Crystal  Symmetry  System  Functional  Remark  Result
polar orthorhombic (Pca21) ZrO2 with Si on 3.12% of the cation sites and Ce on 3.12% of the cation sites  -  stress-free, one quasi-random Zr30SiCeO64 cell, uniform polarization reversal with the polar and spacer layers swapping roles  LDA  the same calculation in r2SCAN+rVV10 missed its lab check; real films switch at far lower fields  theoretical intrinsic coercivity from the steepest slope of the polarization-reversal path, forward 7.4 MV/cm; intrinsic E_c from the steepest slope of the path (backward) 8.1 MV/cm
amorphous Ga-Zn oxide (Ga:Zn = 1:5)  -  Zn atom (bonded to 4 O at 1.93 to 2.12 Å), defect-free, quenched sample 6  HSE06 on r2SCAN geometries  such values missed their lab check; a learned potential made the glass  ⁶⁷Zn NMR quadrupolar coupling parameter C_Q 24.9 MHz
hydroxylated bixbyite In2O3(111), with 3.4 bridging OH per nm²  -  reaction O-InMe(dmp)* + H2O → O-In(OH)(dmp)* + CH4 (co-reactant's ligand exchange; following O-H* + InMe2(dmp) → O-InMe(dmp)* + CH4; the grafted In is bonded to one O and one OH of the surface; dmp = 3-dimethylaminopropyl), 1.78 nm² cell  r2SCAN+rVV10  the saddle covers only part of the step  zero-point energy correction to the activation energy from the adsorbed state -0.18 eV; ZPE(TS) − ZPE(separated reactants) -0.06 eV
ferroelectric LiNbO3  R3c, No. 161  Ir-for-Li substitution  HSE06  -  distance between Ir and its nearest neighbor O in the -4 charge state 1.97 Å; Ir displacement from the ideal lattice site, charge state -4 1.03 Å
w-AlN  -  complex of a Be-for-Al substitution and a Sc-for-Al substitution, charge 0, spin 1/2, about C1 symmetry, nucleus: Sc with 4 N at 2.04 to 2.08 Å, part of the defect, 3.78 Å from the atom with the most spin  PBEsol on HSE06 geometries  -  spin density integrated over the atom's Voronoi cell 0.000 electrons
amorphous mixed oxide of indium, gallium and zinc in the atomic proportions 1:1:4  -  Zn atom (neighbours O at 1.94 and 1.95 Å; H at 1.75 Å; nearest metal Zn at 2.67 Å; 1.56 Å from the defect) at an O vacancy holding one H (charge -1; as H on metal; the missing O was bonded to 1 In and 2 Zn; nearest metals Zn at 1.6 Å, Zn at 1.8 Å, In at 1.8 Å, In at 2.8 Å and Zn at 2.8 Å)  LAK on r2SCAN geometries  such values missed their lab check; a learned potential made the glass; metals trap two of the electrons, and in HSE06 such forms are almost never as stable as charge +1  ⁶⁷Zn NMR quadrupolar coupling parameter C_Q 24.7 MHz; electric field gradient asymmetry parameter 0.42
Al  Fm-3m  Cr on Al's site at the 1/2⟨110⟩ 60° dislocation, Burgers vector 1/2⟨110⟩, line along ⟨110⟩, glide plane (111), one defect per 8.5 Å of line  r2SCAN on PBEsol geometries  this method missed its lab check; relaxed with another moment than this method's  defect–dislocation binding energy, positive for attraction 0.04 eV
monoclinic CoGe  -  -  PBEsol  not checked against measurements  ballistic-limit conductance per cross-sectional area, current crossing the (001) plane 0.442 ×10¹⁵ S/m²; ballistic-limit conductance per cross-sectional area, current crossing the (100) plane 0.375 ×10¹⁵ S/m²; ballistic-limit conductance per cross-sectional area, current crossing the (010) plane 0.961 ×10¹⁵ S/m²; ballistic-limit conductance per cross-sectional area, current crossing the (110) plane 0.925 ×10¹⁵ S/m²; ballistic-limit conductance per cross-sectional area, current crossing the (101) plane 0.424 ×10¹⁵ S/m²; ballistic-limit conductance per cross-sectional area, current crossing the (011) plane 0.845 ×10¹⁵ S/m²
hexagonal La2O3  -  complex of a Ge-for-La substitution and a Zr-for-La substitution, charge +2, atom: Ge with 4 O at 1.76 to 1.81 Å, part of the defect  PBEsol ΔSCF on r2SCAN geometries  such values missed their lab check  Ge 2p BE shift referenced to the germanium-on-lanthanum defect with charge +1 0.02 eV
the gas-phase ligand exchange SiCl2(CH3)2 + Al(CH3)3 → SiCl(CH3)3 + Al(CH3)2Cl  -  -  PW6B95-D3(BJ)//ωB97X-D3(BJ)  not checked against measurements  molar reaction enthalpy Δ_rH at T = 298 K -74.0 kJ/mol
interstitial O near the interface of Al2O3 on Al0.25Ga0.75N(0001)  -  5.9 Å into the Al0.25Ga0.75N from interface 1, the Ga face, (0001), of Al0.25Ga0.75N against Al2O3, bonded to 1 Al + 3 Ga at charge +2, bonded to 1 Al + 2 Ga at charge -2  TASK  one site in one model; a metastable level in HSE06; includes a wider rearrangement of the stack; the defect moves or rebonds away from this site; the same calculation in HSE06 missed its lab check  defect transition level (+2/+1) above E_V of Al0.25Ga0.75N 1.24 eV; defect transition level (+1/0) above E_V of Al0.25Ga0.75N 1.12 eV
aqueous cleavage of the Si-O bond of Si(C(CH3)3)(CH3)2-OSiH3 (a cluster model of a silylated oxide or low-k film) by water (helped by H3PO4)  -  adduct-free direct pathway, 1 M etchant, 3 added explicit waters  ωB97M-V/SMD//B3LYP-D4  this method missed its lab check  relative Gibbs energy of the pre-reactive complex (25 °C, separated reactants as zero) 23.9 kJ/mol; ΔG‡ relative to separated reactants (Si-O forming, Si-O breaking, 2 H transfers, 25 °C) 119.2 kJ/mol; product-complex free energy at 25 °C, referenced to the free reactants 35.9 kJ/mol
unmodified nickel (111)  -  ordered monolayer of the phosphonic acid C11H26NO3P (R-PO(OH)2 → RPO3H* + ½ H2, R = 11-aminoundecyl), areal density 3.85 nm⁻², 1-molecule supercell  optB88-vdW on rev-vdW-DF2 geometries  not checked against measurements  reaction energy per molecule relative to the uncoated surface and gas-phase molecules (negative = favorable) -2.86 eV
Al3 Ti1  I4/mmm, No. 139  Os diffusion by exchange with a vacancy, initial configuration Os on Al site plus V(Al), ground-state pair has Os shifted to the Ti site  r²SCAN  this method missed its lab check  Q at fixed vacancy concentration 1.07 eV
one Fe atom on free-standing graphene with a four-atom hole (one C and its three neighbours) whose 6 rim atoms each carry one H  -  -  RPBE on r2SCAN+rVV10 geometries  the same calculation in r2SCAN+rVV10 missed its lab check  E_TS − E_free atom for penetration through the sheet -0.73 eV; ΔE_TS for passing through the sheet (ref. adatom on pristine sheet) -0.75 eV
amorphous In-Ga oxide (In:Ga = 1:1)  -  O atom (bonded to 2 In and 2 Ga; 2.79 Å from the defect) at interstitial H (charge +1; as a hydroxyl; nearest metals Ga at 2.4 Å, Ga at 2.7 Å, In at 2.8 Å, In at 2.8 Å and In at 2.8 Å)  LAK on r2SCAN geometries  such values missed their lab check; a learned potential made the glass  ¹⁷O NMR quadrupolar coupling parameter C_Q -3.10 MHz
reaction Si2Cl6* → 2 SiCl3* on Si-terminated CoSi2(111) precovered with 2.7 Me-amd per nm²  -  1.49 nm² cell, Me-amd: N,N'-dimethylacetamidinate  RPBE//rev-vdW-DF2  the layer has a lower arrangement that the search missed; the barrier may be too low, as DFT didn't follow the whole path; the reactant is unbound in this method, so this means little  forward activation barrier from the adsorbed reactant 0.96 eV
amorphous In-Ga-Zn oxide (In:Ga:Zn = 1:3:6)  -  O atom (bonded to 1 Ga and 3 Zn; 2.47 Å from the defect) at an O vacancy with one H 4.2 Å away (charge -1; as H on metal; the missing O was bonded to 1 Ga and 3 Zn; the metals nearest to the vacant site are Zn at 1.4 Å, Zn at 1.4 Å, Zn at 1.6 Å, Zn at 3.4 Å and Zn at 3.4 Å)  r²SCAN  such values missed their lab check; a learned potential made the glass; metals trap two of the electrons, and in HSE06 such forms are almost never as stable as charge +1; the sign means little, as η is near 1  ¹⁷O NMR quadrupolar coupling parameter C_Q 3.92 MHz; electric field gradient asymmetry parameter 0.94
Mg1 O1  Fm-3m, No. 225  Sn_i migration, path: the lowest for long-range travel, charge +2  PBEsol  not checked against measurements  migration barrier 1.61 eV; migration volume ΔV_m = ∂E_m/∂P 5.1 Å^3; dE_m/dε for in-plane biaxial strain, (001) plane (ε > 0 in tension, min. over orientations) -241 meV/%; biaxial strain sensitivity of the activation energy for migration, (001) plane, tension positive, signed maximum over orientations 17 meV/%; min. dE_m/dε over orientations (uniaxial stress ∥ [110], tensile ε > 0) -169 meV/%; maximum strain derivative of the migration barrier over orientations, uniaxial stress along [110] (tensile strain positive) 8 meV/%
Nb1 Si2  P6222, No. 180  Rh diffusion by exchange with a vacancy, Nb-substitutional, in a pair with V_Nb, rich limits at Δμ_i = 0 or zero vacancy formation energy, whichever is reached first, without other compounds  optB86b-vdW on r2SCAN geometries  the same calculation in r2SCAN missed its lab check; an upper bound; diffusion in real samples may be far faster  Q with thermal equilibrium vacancies (Nb-rich limit) 8.07 eV; Q with thermal equilibrium vacancies (Si-rich limit) 6.47 eV
Ga1 In1 O4 Zn1  P2/m, No. 10  complex of an Al-for-Zn substitution and a Li-for-Zn substitution, ordered-cation model, N↑ − N↓ equivalent to 1 μB at q = +1 and 0 μB at q = 0  DD-r2SCAN  from an extrapolated curve; such values missed their lab check  relaxation energy in charge state +1, from the equilibrium geometry of charge state 0 1.37 eV; S_HR in charge state +1, from the geometry of charge state 0 48
Al2 Cu1  I4/mcm, No. 140  Mn_Cu + H_i defect complex, θ phase, supercell of 96 sites, pair separation 3.39 Å, 1 common host neighbour, H coordinated by 2 Al  r²SCAN  -  V_rel(pair) − ΣV_rel(isolated defects) -0.3 Å^3; maximum host-atom displacement 0.30 Å; partial charge on manganese from Bader analysis -1.91 e; minimum Mn-Cu distance 2.41 Å; off-center displacement of Mn 0.03 Å; partial charge on hydrogen from Bader analysis -0.90 e
reaction SiH3CH3* → CH3* + SiH3* on Si-terminated MnP-type RhSi(011) (axes b < a < c) precovered with 10.1 F per nm²  -  surface cell area 1.58 nm²  rev-vdW-DF2  this method missed its lab check on clean surfaces' barriers; the layer has a lower arrangement that the search missed; the saddle has no imaginary mode on a rigid slab; the surface itself rearranges; counts from the reactant's rearranged layer; the top may be too high, as its layer is in a higher form than the reactant's; may include a further rebuilding of the surface; it binds differently on the clean surface  coverage-induced shift of the transition-state energy from its clean-surface value, both relative to the gas phase -0.36 eV
Mo  Im-3m, No. 229  interstitial nitrogen atom paired with a substitutional phosphorus atom on the molybdenum site, supercell, N_sites = 108  RPBE on rescaled r2SCAN geometries  not checked against measurements; the interaction reaches far, so further shells and periodic images may matter  E_b of the most stable configuration found (E_b > 0 for attraction) 0.609 eV
wurtzite-phase ZnO(0001) ALD starting surface with 5.6 bridging hydroxyls (OH) per nm²  -  reaction O-H* + SnBr4 → O-SnBr3* + HBr (first ligand exchange), 1.08 nm² surface cell  r2SCAN+rVV10  this method missed its lab check on barriers; a higher saddle may lie on the way; the path ends above the lowest product, and the step's own rise may be far lower; the polar slab has an unscreened field; the saddle covers only a later part of the step; the saddle may be that of another motion  overall activation energy, largest rise from any state to a later one, with desorption included 2.74 eV
amorphous In-Ga oxide (In:Ga = 3:1)  -  In atom (bonded to 6 O; to 5 O without the defect; 3.23 Å from the defect) at interstitial H (charge -1; as a hydroxyl; nearest metals In at 2.5 Å, In at 2.5 Å, In at 2.6 Å, In at 2.8 Å and In at 3.2 Å)  r²SCAN  not checked against measurements; a learned potential made the glass; metals trap two of the electrons, and in HSE06 such forms are almost never as stable as charge +1; includes a lasting rearrangement of the glass; without the cell's charged background, about 0.2 eV higher per unit of positive charge; with the core hole its sign may differ  In 1s BE shift (initial state only) vs. mean In BE of the defect-free film -0.22 eV; In 1s binding energy shift without final-state effects, relative to the same atom in the absence of the defect -0.27 eV
zinc-blende AlSb  -  interstitial Mn atom, at the chemical-potential limit giving the lowest formation energy, Δμ(Mn) = -0.45 eV (elemental reference)  r2SCAN+rVV10 with HSE06 band edges  a lower state may be missing; not checked against measurements  defect formation energy at the valence band maximum (q = +2) 0.47 eV; defect formation energy at the valence band maximum (q = +1) 1.23 eV; defect formation energy at the valence band maximum (q = 0) 2.60 eV; defect formation energy at the valence band maximum (q = -2) 5.96 eV; formation energy with the Fermi level at midgap 2.11 eV
an intermediate of the gas-phase oxidative addition RhCl(CO)2 + GeH4 → RhH(GeH3)Cl(CO)2  -  singlet, with both the old and the new bonds  PW6B95-D3(BJ)//ωB97X-D3(BJ)  not checked against measurements  enthalpy change from the free reactants at 298 K -70.0 kJ/mol
SiHCl3 on clean GaAs(110)  -  coverage 0.74 × 10¹⁴ cm⁻², molecular state  r2SCAN+rVV10  at best metastable, as a reacted form is lower in r2SCAN+rVV10  shortest nonbonded Cl···Ga distance between adsorbate Cl and surface Ga 3.06 Å; largest Si-Cl bond length change upon adsorption 0.018 Å; largest Si-H bond length change upon adsorption -0.003 Å
diamond-cubic Ge  -  S-vacancy complex, most stable geometry for each charge state  HSE06  the spin is unsure  formation energy change ΔE_form of the defect in charge state 0 for a -1.5% hydrostatic change in cell volume -115 meV; formation energy change ΔE_form of the defect in charge state 0 for a +1.5% hydrostatic change in cell volume 94 meV; formation energy shift for q = 0 under -2% in-plane biaxial strain on (001), energetically preferred orientation -268 meV; formation energy shift for q = 0 under +2% in-plane biaxial strain on (001), energetically preferred orientation 103 meV; E_form(ε = -1%) − E_form(ε = 0), uniaxial σ ∥ [110], q = 0, lowest-energy orientation -98 meV; E_form(ε = +1%) − E_form(ε = 0), uniaxial σ ∥ [110], q = 0, lowest-energy orientation -6 meV
amorphous Ti47N33O20 with one Ti atom replaced by Sb  -  unweighted average over sites  PBEsol on r2SCAN geometries  not checked against measurements; a learned potential made the glass  energy of substitution with Sb and Ti chemical potentials taken from the bulk elements 5.80 eV
dissociation of adsorbed CO into adsorbed C and O atoms on Rh(211) with 9.4 preadsorbed CO per nm²  -  surface cell area 1.07 nm²  optB88-vdW//rev-vdW-DF2  the same calculation in rev-vdW-DF2 missed its lab check on clean surfaces' barriers; the barrier may be too high, as the path starts above the reactants' lowest state  forward activation barrier from the adsorbed reactant 2.68 eV; reverse E_a relative to isolated adsorbed products 1.52 eV; TS energy vs. gas-phase reactant 1.19 eV; coverage-induced shift of the transition-state energy from its clean-surface value, both relative to the gas phase 1.53 eV